[HSE06] Rh2CoAl (P3m1), (11-20)-oriented surface, 5.4 Å thick: work function φ = 4.5 eV
[r2SCAN] WV2O6 (P42/mnm), Ta substituting for W, 1 in 4: substitution energy = -2.7 eV
[SevenNet-l3i5+D3(BJ) (machine-learned potential)] KNaLaNbO5 (P4/nmm), (100) surface, 5.8 Å film: surface energy per unit area = 1.0 J/m²
[PBEsol] NbTi2Si2C5 (P3m1), neutral C vacancy (next to 3 Nb and 1 Si), 30-atom cell: N(E) within ~0.4 eV of EF = 0.336 states/eV per atom